Computed values

[PBEsol] tetragonal Hf1 Pd1 Zr2 (P4/mmm), neutral missing Hf atom (V_{Hf}), calculated in a cell of 32 atoms: DOS near EF (about ±0.4 eV) = 0.971 states/eV per atom
[r²SCAN+D3(BJ)-ATM] Mo2AsP (P-6m2), neutral Mo-on-As antisite, 36-atom cell: DOS near EF (about ±0.4 eV) = 0.425 states/eV per atom
[PBEsol] monoclinic Mo5 Nb6 Rh1 (C2/m), neutral Rh-on-Mo antisite (Rh_{Mo}) (site 2 of 3), calculated in a cell of 24 atoms (remark: doubtful: the average over energy may be far from the value at the Fermi level itself, and can even change the other way): DOS near EF (about ±0.4 eV) = 0.607 states/eV per atom
[r²SCAN+rVV10] Mg4IrRhSn2 (P-6m2), Ni substituting for Rh, 1 in 4: DOS near EF (about ±0.4 eV) = 0.314 states/eV per atom